formula & case & functional & remark & energy of reaction for ligand uptake [eV] \\
\hline
bare ($\bar{1}$11) surface of monoclinic HfO$_2$ & reaction Hf* + CH3OH(g) → Hf(OCH3)* + H* (on O) at a top Hf atom (originally bonded to 6 O), surface unit cell of 1.31 nm² & r2SCAN+rVV10 & not checked against measurements & -1.84 \\
α-AlF3(01-12) at its fivefold site & reaction Al(acac)* + F* + Sn(acac)2(g) → Al(acac)2* + SnF(acac)(g) at a top Al atom (originally bonded to 5 F), 1.92 nm² cell & ωB97M-V//r2SCAN+rVV10 & not checked against measurements; a state may be metastable & 0.02 \\